{"formula": "triclinic Ba16BeF48V7", "sg": "P-1", "xc": "r²SCAN+U", "bulk modulus [GPa]": 40}
{"formula": "Li2BeGeS4", "sg": "I-4", "xc": "DFT-r2SCAN", "bulk modulus [GPa]": 52}
{"formula": "Mg3CoV4P16O48", "sg": "P2", "xc": "r²SCAN+U", "bulk modulus [GPa]": 67}
{"formula": "monoclinic CaO8SrU2", "sg": "P2/m", "xc": "DFT-r2SCAN", "bulk modulus [GPa]": 150}
{"formula": "tetragonal Ni2Pt7Rh7Ta4", "sg": "P4/mmm", "xc": "DFT-r2SCAN", "bulk modulus [GPa]": 271}
{"formula": "orthorhombic Ir3Nb8W5", "sg": "Pmmm", "xc": "DFT-r2SCAN", "bulk modulus [GPa]": 258}
{"formula": "cubic Al3Au2Ge", "sg": "Pn-3m", "xc": "DFT-r2SCAN", "bulk modulus [GPa]": 109}
{"formula": "monoclinic AsPt4Si3", "sg": "P21", "xc": "DFT-PBEsol", "bulk modulus [GPa]": 155}
{"formula": "orthorhombic Pr2Se2Te", "sg": "Pnma", "xc": "DFT-r2SCAN", "bulk modulus [GPa]": 62}
{"formula": "RbTaO3", "sg": "Pm-3m", "xc": "DFT-PBEsol", "bulk modulus [GPa]": 200}
{"formula": "Ca3MnN3", "sg": "R-3", "xc": "DFT-r2SCAN", "bulk modulus [GPa]": 89}
{"formula": "rhombohedral Ba5F12Tl2", "sg": "R-3m", "xc": "r²SCAN+rVV10", "bulk modulus [GPa]": 40}
{"formula": "tetragonal CuPd3RhSc5", "sg": "P4/nmm", "xc": "DFT-r2SCAN", "bulk modulus [GPa]": 117}
{"formula": "triclinic Hg3Mg8TcTe12", "sg": "P1", "xc": "r²SCAN+rVV10", "bulk modulus [GPa]": 40}
{"formula": "monoclinic Fe2Ru8Si3Sn2Ti5", "sg": "C2/m", "xc": "r²SCAN+rVV10", "bulk modulus [GPa]": 248}
{"formula": "hexagonal BiRh2", "sg": "P63/mmc", "xc": "r²SCAN+rVV10", "bulk modulus [GPa]": 182}
{"formula": "triclinic As6Bi17GdSTe17", "sg": "P1", "xc": "r²SCAN+rVV10", "bulk modulus [GPa]": 29}
{"formula": "Ba2Zn3Ga5", "sg": "P-4m2", "xc": "r²SCAN+rVV10", "bulk modulus [GPa]": 55}
{"formula": "tetragonal As2CaNi2", "sg": "I4/mmm", "xc": "DFT-r2SCAN", "bulk modulus [GPa]": 93}
{"formula": "rhombohedral GeOs4Si3", "sg": "R3", "xc": "DFT-r2SCAN", "bulk modulus [GPa]": 215}
{"formula": "trigonal C24Ga4Li11", "sg": "P-3m1", "xc": "r²SCAN+rVV10", "bulk modulus [GPa]": 108}
{"formula": "AuIn2", "sg": "Fm-3m", "xc": "DFT-r2SCAN", "bulk modulus [GPa]": 68}
{"formula": "tetragonal N15Ti16", "sg": "P4/mmm", "xc": "DFT-r2SCAN", "bulk modulus [GPa]": 277}
{"formula": "monoclinic Li3NbS8Zn4", "sg": "P2", "xc": "DFT-r2SCAN", "bulk modulus [GPa]": 41}
{"formula": "triclinic CsS3Se3", "sg": "P-1", "xc": "r²SCAN+rVV10", "bulk modulus [GPa]": 13}
{"formula": "monoclinic Bi18GdSb5Se36", "sg": "Pm", "xc": "r²SCAN+rVV10", "bulk modulus [GPa]": 31}
{"formula": "BaPbAl4O2(BO3)4", "sg": "P-1", "xc": "DFT-r2SCAN", "bulk modulus [GPa]": 52}
{"formula": "moganite (O2Si)", "sg": "C2/c", "xc": "DFT-r2SCAN", "bulk modulus [GPa]": 26, "experiment": "O2Si (amorphous): bulk modulus = 37.8 GPa (298 K)"}
{"formula": "triclinic AsGe8Sb2Te5Zr8", "sg": "P1", "xc": "DFT-r2SCAN", "bulk modulus [GPa]": 93}
{"formula": "orthorhombic Cs3Na2P3Sn", "sg": "Cmce", "xc": "r²SCAN+rVV10", "bulk modulus [GPa]": 23}
{"formula": "tetragonal Hf5LaN24Sc18", "sg": "I4/mmm", "xc": "DFT-r2SCAN", "bulk modulus [GPa]": 222}
{"formula": "hexagonal Cd2Cu3Ga", "sg": "P63/mmc", "xc": "DFT-r2SCAN", "bulk modulus [GPa]": 112}